Q: What does r²SCAN give for AuHf₂ScN in #123?
A: The 2p orbital population per N atom (occupied states) is 4.1 and the barycentre of the filled part of the N 2p band referenced to the Fermi energy is -5.40 eV.

Q: What does r2SCAN+rVV10 give for Bi₆ThCe₂Ba₃ in #12?
A: The 5p orbital population per Ba atom (occupied states) is 6.0, the barycentre of the filled part of the Ba 5p band referenced to the Fermi energy is -13.36 eV, the 5d orbital population per Ce atom (occupied states) is 2.1, the 4f orbital population per Ce atom (occupied states) is 1.1, the barycentre of the filled part of the Ce 4f band referenced to the Fermi energy is -0.52 eV and the 6d orbital population per Th atom (occupied states) is 2.5.